Calculated properties

an isolated pair of neutral Cs and La atoms, lowest electronic state found, spin-unrestricted by scalar-relativistic MP2 (remark: less sure, as one determinant describes the pair poorly; unlike r2SCAN's) -> net number of unpaired spins at a separation of 2.8 Å 2
electron attachment to an isolated Sn(NH2)3 molecule with dissociation into neutral Sn(NH2)2 and the NH2⁻ anion by PBE0-D3(BJ)//ωB97X-D3(BJ) (remark: not checked against measurements) -> reaction threshold energy from thermochemistry at 0 K 0.72 eV
H/Si(110) surface, H-covered everywhere but the reaction site, reaction SiH3* + H* → SiH2* + H2(g) (elimination from an adsorbed fragment; the group's H leaves with the other site's H) at two bonded surface atoms (Si-SiH3 and Si-H), A = 1.25 nm² per surface cell by HSE06-D3(BJ)//r²SCAN+rVV10 with a CCSD(T) cluster correction (remark: not checked against measurements; the path's product lies well above the lowest) -> ΔE to the non-interacting products (reaction energy) 2.84 eV, ΔE_rxn (adsorbed products, before desorption) 2.79 eV, desorption energy of the gaseous product 0.06 eV
amorphous form of Ga2O3, Ga atom (bonded to 5 O at 1.86 to 2.09 Å), defect-free quenched configuration #3 by r²SCAN (remark: such values missed their lab check; a learned potential made the glass) -> NQCC C_Q for Ga-71 15.5 MHz, electric field gradient asymmetry parameter 0.53
bare, unpassivated (110) RuAl, C atom (bonded to 3 H and Al; one of 2 alike) of intact adsorbed AlHMe2, surface coverage 1.00 nm⁻² by RPBE ΔSCF on r²SCAN+rVV10 geometries (remark: its lab check passed, but had no case like this; partly dissociated, with a bond stretched by over 18%; at best metastable, as a reacted form is lower) -> binding energy Eb of the carbon 1s level with respect to the Fermi energy after calibration to one experimental line 282.66 eV
β-Si3N4 (0001) with surface densities of 6.0 nm⁻² for NH2 and 6.0 nm⁻² for NH, Hf atom (in HfI3; bonded to 3 I, and to 4 N of the surface) of the adsorbed product of the step N-H* + HfI4 → N-HfI3* + HI, surface coverage 0.67 nm⁻² by r²SCAN ΔSCF on r²SCAN+rVV10 geometries (remark: its lab check passed, but had no case like this; its calibration, in a metal, may not carry over; the product may have lower forms; less sure for a transition metal in a compound) -> Hf 4f7/2 binding energy (referenced to the vacuum level of the adsorbate-free surface, calibrated to one measured line) 20.18 eV
the gas-phase dissociative ionization e⁻ + SnH(NMe2) → SnH⁺ + NMe2 + 2 e⁻ by B2GP-PLYP-D3(BJ)//ωB97X-D3(BJ) (remark: not checked against measurements) -> reaction threshold energy from thermochemistry at 0 K 10.05 eV
Cu2O(111) (clean surface), etch step HBr(g) → Br (on 1 Cu) + H (on 1 O) (HBr splitting its H-Br bond, starting over Cu and O), simulation cell of 1.24 nm² by HSE06-D3(BJ)//r²SCAN+rVV10 (remark: the surface is metastable, as it has a lower form) -> computed initial thin-slab band gap including surface states 2.05 eV, E_HOMO (slab, before reaction, vs. vacuum) -5.84 eV, lowest unoccupied level of the slab relative to the vacuum level before reaction -3.79 eV, computed energy gap Eg of the thin slab with its surface states after reaction, before product desorption 1.94 eV
OH-terminated amorphous SiO2 (4.1 OH nm⁻²), reaction O-H* + SiHCl3 → O-SiHCl2* + HCl, 1.45 nm² periodic slab, gas held at 10 Pa by transition-state theory on optB88-vdW//r²SCAN+rVV10 (remark: r2SCAN+rVV10 missed its lab check on sticking probabilities; one patch of a glass that a learned potential made; the adsorbed and transition states count from slightly different forms of the surface; the reference surface relaxed to a lower form; the slab has a lower form) -> Ea(from adsorbed state, 250 °C) in the Arrhenius rate law 0.85 eV, log10 of the first-order rate constant for reaction of the adsorbed species, in s⁻¹, at 250 °C 2.1
pyrrole adsorbed on bare β-Mo2N(001), coverage 0.69 × 10¹⁴ cm⁻², molecular state by vdW-DF2 (remark: the same calculation in r2SCAN+rVV10 missed its lab check; the surface is metastable, as it has a lower form) -> E_slab+ads − E_slab − E_ads,free -0.95 eV
gaseous SeH(NHMe) by PBE0-D3(BJ) -> molecular dipole moment 1.67 D, HOMO eigenvalue -6.70 eV, computed ΔE_HOMO-LUMO 6.16 eV, zero-point vibrational energy 163.4 kJ/mol, standard-state entropy at 298 K 298 J/(mol K), wavenumber of the strongest IR-active mode in the harmonic approximation 2300 cm⁻¹
(114)[1-10] symmetric tilt grain boundary in θ-CuAl2 by r²SCAN (remark: not checked against measurements) -> ideal work of separation 2.29 J m⁻²
MgO (magnesium oxide) in No. 225, Co_Mg center by r²SCAN -> r_min(Co–O), charge state q = +2 1.91 Å, off-center displacement of Co (charge state +2) 0.00 Å, r_min(Co–O), charge state q = 0 2.11 Å, off-center displacement of Co (charge state 0) 0.00 Å
OH-terminated amorphous Al2O3 (7.2 OH nm⁻²), reaction [C6H5S]* + MoCl5 → Cl* + [C6H5S]MoCl4 at a full inhibitor layer of benzenethiol (bound by PhSH + OH* → C6H5S* + H2O; 2.7 per nm²), less one molecule per cell,, A = 1.11 nm² per cell by r²SCAN+rVV10 (remark: an unconfirmed saddle; one patch of a glass that a learned potential made; the slab has a lower form) -> Bader charge of the reacting Al atom at the transition state 2.56 e, Bader charge of the reacting S atom at the transition state -0.38 e, Bader charge of the reacting Mo atom at the transition state 1.98 e, Bader charge of the reacting Cl atom at the transition state -0.69 e
amorphous Al2O3 between TaN(001) electrodes with 4.8 more O per nm², O atom (bonded to 2 Al at 1.72 to 1.74 Å with an angle of 123°; 4.3 Å into the amorphous Al2O3 from the electrode's outer plane) in a stack by r²SCAN ΔSCF (remark: atoms' shifts narrowly missed their lab check; one small model of the interface; the stack has a lower, rebuilt form; the oxide's binding energies are probably too high) -> binding energy of the oxygen 1s core level from the Fermi energy, calibrated using one experimental line 530.80 eV
bare Cu(111) surface, inhibitor layer of 1,3-dimethylimidazol-2-ylidene (bound by IMe → C5H7N2* + ½ H2), A = 1.48 nm² per cell by optB88-vdW//r²SCAN+rVV10 (remark: r2SCAN+rVV10 missed its lab check on layers' densities and losses) -> differential reaction energy per molecule between coverages of 0 and 0.7 nm⁻² -1.02 eV, differential reaction energy per molecule between coverages of 0.7 and 1.3 nm⁻² -0.97 eV, differential reaction energy per molecule between coverages of 1.3 and 2 nm⁻² -0.89 eV, differential reaction energy per molecule between coverages of 2 and 2.7 nm⁻² -0.81 eV, differential reaction energy per molecule between coverages of 2.7 and 3.4 nm⁻² -0.37 eV, differential reaction energy per molecule between coverages of 3.4 and 4 nm⁻² -0.11 eV